Ga3Y(0001) surface (P63/mmc), d_slab = 9.0 Å
functional: PET-MAD-S 1.6 (machine-learned potential)
surface energy σ: 0.94 J/m2

χ-Co3W(0001) surface, d_slab = 8.2 Å
functional: DFT (r2SCAN)
remark: doubtful: it includes the strain energy of another functional's geometry
surface energy σ: 2.84 J/m2

NbNiSi(110) surface (F-43m), d_slab = 3.9 Å
functional: MACE-MPA-0 (machine-learned potential)
surface energy σ: 1.97 J/m2

AgLiTe(110) surface (F-43m), d_slab = 9.2 Å
functional: DFT (PBEsol)
surface energy σ: 0.30 J/m2

GeNiSi(110) surface (F-43m), d_slab = 5.9 Å
functional: AM05
remark: doubtful: it includes the strain energy of another functional's geometry
surface energy σ: 1.29 J/m2

GaIn4Sb5(11-20) surface (R3m), d_slab = 4.6 Å
functional: PBE+D3(BJ)
remark: doubtful: it includes the strain energy of another functional's geometry
surface energy σ: 0.45 J/m2

MoWSi4 (Cmmm), (100) surface, 6.8 Å film
functional: DFT (r2SCAN)
remark: doubtful: it includes the strain energy of another functional's geometry
surface energy σ: 2.33 J/m2

monteponite (cadmium oxide), (001) slab, d_slab = 7.1 Å
functional: DFT (PBEsol)
surface energy σ: 0.68 J/m2
measured: CdO (Fm-3m): mean surface energy = 0.5 J/m² (rough surface enthalpy from heat of dissolution of powder, heat of solution calorimetry)

BaHf2O6Sr(100) surface (I-42m), d_slab = 11.7 Å
functional: MACE-MPA-0 (machine-learned potential)
surface energy σ: 1.16 J/m2

In2Ga3As5 (R3m), (11-20) surface, 6.2 Å film
functional: r2SCAN+D3(BJ)
remark: doubtful: it includes the strain energy of another functional's geometry
surface energy σ: 0.77 J/m2

Pb3SeTe2 (Immm), (001) surface, 20.1 Å film
functional: DFT (PBE)
remark: doubtful: it includes the strain energy of another functional's geometry
surface energy σ: 0.34 J/m2

Ni2GeSi (Pmm2), (110) surface, 6.9 Å film
functional: DFT (PBE)
surface energy σ: 0.78 J/m2